PET-OMAD-S+D3(BJ) (machine-learned potential) predicts that In2Ga2BAs5 (C2, No. 5) has a compression modulus of 73 GPa.
HSE06 predicts that Ca2HfSe4 (P21/m) has a mean first-shell distance at the Ca site of 3.171 Å.
LDA gives HfWV2C4 (C2/m, No. 12) a density of states within about 0.2 eV of the Fermi energy of 0.437 states/eV per atom.
PET-MAD-S 1.6 (machine-learned potential) gives MgBeHg2Te4 (P3m1) a V/N of 31.8 A^3/atom.
HSE06+D3 predicts that C6H6INO (P21, No. 4) has a unit-cell parameter a of 4.205 Å, a cell parameter along the b axis of 8.991 Å, a cell parameter along the c axis of 9.301 Å, a ρ_calc of 2.220 g/cm³, a mean NN distance of 1.192 Å and an interaxial angle β in the conventional cell of 88.69 °.
GAM predicts that ordered PbSe0.5Te0.5 (P4/mmm, No. 123) has a V/N of 35.7 A^3/atom.
HSE12s predicts that Ti12Cu3Ni (I4/mmm, No. 139) has a density of states within about 0.4 eV of the Fermi energy of 0.773 states/eV per atom.
RPA@r²SCAN predicts that Sr2SnAs2 (Immm, No. 71) has a heat of formation of -0.89 eV atom⁻¹.
r2SCAN predicts that GaAl4PAs4 (R3m, No. 160) has a calculated electronic band gap of 1.61 eV.
GLLB-SC gives CdB2O4 (I4/m, No. 87) a directionally averaged hole effective mass (harmonic mean) of 2.509 m_e.
vdW-DF2 predicts that BiBr3 (P21/c, No. 14) ([010] axis strained uniaxially by -0.5%) has a strain energy of 0.052 meV atom⁻¹ and a uniaxial stress (tension positive) of -0.097 GPa.
rev-vdW-DF2 gives ZrMo2O8 (P-3m1) (-1% uniaxial strain along [1-100]) (remark: doubtful: it relaxed to a cell whose proportions differ from the given one's by over 8%) a me* of 1.04 m_e.
r²SCAN+rVV10 gives FeGe2C6P6 (P-31m, No. 162) a V/N of 19.0 A^3/atom.
PET-OMAD-S (machine-learned potential) gives PbSi6CGe6 (Cm, No. 8) a compression modulus of 77 GPa.
HSE06+D3 predicts that alpha-CO (P213, No. 198) (under 2 GPa) has a calculated electronic band gap of 7.52 eV.
PET-OMat-S (machine-learned potential) predicts that Mn2Fe3Pt2Ni3 (P4/mmm, No. 123) has a second-order elastic constant C44 of 98.80 GPa, a Hill-averaged Poisson ratio of 0.322, an aggregate compressional wave velocity VP of 4.920 km/s, a transverse sound velocity vt of the polycrystalline aggregate of 2.520 km/s and a Debye temperature ΘD from the average sound velocity of 359.4 K.
r2SCAN predicts that ZrCo5 (F-43m, No. 216) has a compression modulus of 177 GPa.
MACE-MPA-0 (machine-learned potential) gives Ta3W2Mo3 (Pmmm) (+2% biaxial strain in the (001) plane) a strain energy of 21.12 meV atom⁻¹ and a direction-averaged in-plane stress σip (positive for tension) of 9.733 GPa.
PBEsol gives Y2In3GaN6 (P4mm, No. 99) (under 5 GPa) a V/N of 12.5 A^3/atom.
PBEsol gives NbNi4Co (F-43m, No. 216) a lowest Γ-point phonon frequency excluding acoustic modes (imaginary reported as negative) of 86.57 cm⁻¹.
LDA gives WNi8 (I4/mmm, No. 139) a heat of formation of -0.10 eV atom⁻¹.
PBEsol gives NiGaSi2O6 (R3, No. 146) (R3 ordering, 46% unlike pairs) a magnetic moment per atom of 0.11 μB/atom.
PET-OMat-S (machine-learned potential) gives CdGeS2 (P4/mmm) a V/N of 20.5 A^3/atom.
PET-MAD-S 1.6 (machine-learned potential) predicts that InGaB2As4 (Cm, No. 8) has a Debye temperature ΘD from the average sound velocity of 399.4 K.
TM gives Nb4InGaC2 (P-6m2, No. 187) (-0.8% equibiaxial strain in (0001)) a density of states within about 0.2 eV of the Fermi energy of 0.434 states/eV per atom.
PBEsol predicts that La2Ir4Si4ON (P4/mmm, No. 123) has a calculated electronic band gap of 0.00 eV.
PBEsol gives PuGa (I4/mmm) a V/N of 20.2 A^3/atom.
r²SCAN+D3(BJ)+SOC predicts that VF3 (C2/m) has a magnetic moment per atom of 0.50 μB/atom.
PET-OMat-S (machine-learned potential) predicts that Hf3ScBi2 (P-4m2, No. 115) has a V/N of 24.1 A^3/atom.
PET-OMat-S (machine-learned potential) gives In3GaAs2Sb2 (Amm2) (-1% biaxial strain in the (010) plane) a strain energy of 1.814 meV atom⁻¹ and a direction-averaged in-plane stress σip (positive for tension) of -0.922 GPa.
r2SCAN gives NbS (I41md, No. 109) a Debye temperature ΘD from the average sound velocity of 519.4 K.
PBEsol gives Sc6Bi2SbTe3 (C2/m, No. 12) (-3% equibiaxial strain in (001)) a calculated electronic band gap of 0.00 eV.